| Compound | System | Theory | Remark | Binding energy to the surface (negative if bound) [eV] |
|---|---|---|---|---|
| Mo(NtBu)2(NMe2)2 adsorbed on α-cristobalite SiO2(101) with 4.9 single silanols per nm² | molecular adsorption, coverage 0.61 nm⁻² | r2SCAN+rVV10 | this method missed its lab check | -1.23 |
| AlMe2Cl adsorbed on Si(111), with one OH on each top Si atom | molecular adsorption, coverage 0.87 nm⁻² | CCSD(T)-corrected RPA+rSE//r2SCAN+rVV10 | not checked against measurements; an idealized termination; counts from the monomer, though the vapour can be largely dimers | -1.48 |
| SiMe3(NHSiMe3) adsorbed on amorphous Al2O3 with 7.2 F per nm² | molecular adsorption, coverage 0.45 nm⁻² | r2SCAN+rVV10 | not checked against measurements; one small patch, and a learned potential made the glass; the surface is metastable, as it has a lower form; a bond of the surface opens | -1.72 |